Computed values

Crystal & Space group & Functional & Bulk modulus [GPa] \\
\hline
SnV2O7 & Pa-3 & r²SCAN & 67.1 \\
Ag2CdSnTe3S & Cm & r2SCAN+rVV10 & 45.8 \\
Sc6SiBi2 & P-62m & r²SCAN & 72.4 \\
La5Sn2OSe & P4/mmm & r2SCAN+rVV10 & 63.6 \\